DFT results

According to HSE, a neutral Pb-on-Cd antisite in CdPbSrO2Cl2 (Cm, No. 8) (vs. pure elements, 28 atoms/cell) (remark: doubtful: it includes the strain energy of another functional's geometry) has a formation energy of 1.0 eV.
At the GGA-PBEsol level, a neutral H monovacancy (site 2 of 2) in Na5H4F (R-3m, No. 166) (vs. pure elements, 40 atoms/cell) shows a formation energy of 1.2 eV.
According to mBEEF, a neutral Cu monovacancy in CuIr3 (P4/mmm, No. 123) (in the copper-rich limit, using a cell of 32 atoms) (remark: doubtful: it includes the strain energy of another functional's geometry) has a formation energy of 2.0 eV.
According to GGA-PBEsol, a neutral N monovacancy in AlMo2N (P6_3/mmc, No. 194) (vs. pure elements, 32 atoms/cell) has a formation energy of 0.6 eV.
According to vdW-DF-C09, a neutral N interstitial in CaAu2Zn5 (Immm) (24-atom cell, from the pure elements) (remark: doubtful: it includes the strain energy of another functional's geometry) has a formation energy of 0.0 eV.
At the r2SCAN+SOC level, a neutral Se-on-Te antisite (site 4 of 5) in Zn6SeTe5 (Cm, No. 8) (vs. pure elements, 36 atoms/cell) (remark: doubtful: it includes the strain energy of another functional's geometry) shows a formation energy of -0.4 eV.
At the r2SCAN+rVV10 level, a neutral Sr-on-Ca antisite (site 3 of 3) in SrCa5Ag6 (P2/m) (24-atom cell, from the pure elements) shows a formation energy of 0.2 eV.
At the r²SCAN level, a neutral Hf monovacancy (next to 3 P) in Bi2Hf4AsP (P-3m1, No. 164) (vs. pure elements, 32 atoms/cell) shows a formation energy of 2.4 eV.
According to r2SCAN+rVV10, a neutral C-on-S antisite in ZnV4C2S (P-6m2, No. 187) (vs. pure elements, 32 atoms/cell) has a formation energy of 1.4 eV.
At the HSE level, a neutral P-on-Al antisite in AlGa3PAs3 (Pmm2, No. 25) (vs. pure elements, 32 atoms/cell) (remark: doubtful: it includes the strain energy of another functional's geometry) shows a formation energy of 3.5 eV.
According to GGA-PBEsol, a neutral Se-on-S antisite (site 1 of 5) in CdZn5S5Se (Cm) (36-atom cell, from the pure elements) has a formation energy of 0.4 eV.
At the DFT-LDA level, a neutral Nb vacancy in HfNbTe4 (P-3m1) (24-atom cell, from the pure elements) (remark: doubtful: it includes the strain energy of another functional's geometry) shows a formation energy of 2.3 eV.
At the r²SCAN level, a neutral La monovacancy in LaKGeS4 (P2_1, No. 4) (vs. pure elements, 28 atoms/cell) shows a formation energy of 9.2 eV.
At the PET-OMat-S (machine-learned potential) level, a neutral Cu monovacancy in CuNi4La (P-6m2, No. 187) (vs. pure elements, 36 atoms/cell) shows a formation energy of 0.7 eV.
According to MACE-MPA-0 (machine-learned potential), a neutral interstitial O atom in LaGeI (P-3m1, No. 164) (vs. pure elements, 24 atoms/cell) (remark: doubtful: it includes the strain energy of another functional's geometry) has a formation energy of -4.0 eV.
According to r2SCAN+rVV10, a neutral Co vacancy (site 1 of 3) in Co5PdNi6 (Cmmm) (36-atom cell, from the pure elements) (remark: doubtful: it includes the strain energy of another functional's geometry) has a formation energy of 2.1 eV.
According to HSE, a neutral P-on-Al antisite in Ga3AlP2Sb2 (P3m1) (32-atom cell, from the pure elements) (remark: doubtful: it includes the strain energy of another functional's geometry) has a formation energy of 2.3 eV.
At the r2SCAN+rVV10+SOC level, a neutral Nb vacancy in Hf2Nb2CN3 (P4/mmm) (32-atom cell, from the pure elements) shows a formation energy of 1.8 eV.
At the MACE-MPA-0 (machine-learned potential) level, a neutral Zr monovacancy (8-fold site) in Zr3SiO8 (I-42m, No. 121) (vs. pure elements, 24 atoms/cell) shows a formation energy of 15.3 eV.
According to r²SCAN, a neutral Mo-on-Ti antisite (next to 4 Mo, 6 Si and 2 Ti) in Ti2TaMoSi4 (Pmm2) (32-atom cell, from the pure elements) has a formation energy of 1.0 eV.
According to BEEF-vdW, a neutral Zn monovacancy in Zn4CaSi3 (P4/mmm, No. 123) (vs. pure elements, 32 atoms/cell) (remark: doubtful: it includes the strain energy of another functional's geometry) has a formation energy of 0.2 eV.
According to HSE, a neutral Pd monovacancy in PdScSi (P31m, No. 157) (vs. pure elements, 27 atoms/cell) (remark: doubtful: it includes the strain energy of another functional's geometry) has a formation energy of 3.0 eV.
At the GGA-PBEsol level, a neutral K monovacancy in AgKF4 (I4/mcm, No. 140) (vs. pure elements, 24 atoms/cell) shows a formation energy of 6.8 eV.
At the PET-OMat-S (machine-learned potential) level, a neutral Ga monovacancy (5-fold site) in Al4Ga3CuBa2 (P-4m2, No. 115) (vs. pure elements, 30 atoms/cell) shows a formation energy of 1.5 eV.
According to GGA-PBEsol, a neutral W-on-Mo antisite (next to 4 Mo and 4 W) in NbW2Mo3 (Cmmm) (36-atom cell, from the pure elements) has a formation energy of -0.1 eV.
According to GGA-PBEsol, a neutral P-on-Ga antisite (site 4 of 4) in Al2Ga4N5P (Cm, No. 8) (vs. pure elements, 36 atoms/cell) has a formation energy of 3.3 eV.
At the HSE level, a neutral Cu vacancy (site 1 of 2) in YbCu2 (P63/mmc) (36-atom cell, Yb-rich) (remark: doubtful: it includes the strain energy of another functional's geometry) shows a formation energy of 0.8 eV.
At the r²SCAN level, a neutral Se-on-S antisite (site 2 of 3) in Pb7S3Se4 (Cm, No. 8) (vs. pure elements, 42 atoms/cell) shows a formation energy of 0.0 eV.
At the PET-OMat-S (machine-learned potential) level, a neutral Si interstitial in PdPt3Ca2Si4 (C222, No. 21) (vs. pure elements, 30 atoms/cell) shows a formation energy of 1.9 eV.
At the PET-OMAD-S (machine-learned potential) level, a neutral La interstitial in La2RhBi4 (P-4m2) (28-atom cell, from the pure elements) shows a formation energy of -0.9 eV.
According to r²SCAN, a neutral Pt monovacancy in Pt2RhSc (P4/mmm, No. 123) (vs. pure elements, 32 atoms/cell) has a formation energy of 2.5 eV.
According to rVV10, a neutral Se monovacancy (site 3 of 3) in Mo2SSe3 (Pmm2, No. 25) (vs. pure elements, 48 atoms/cell) has a formation energy of 2.5 eV.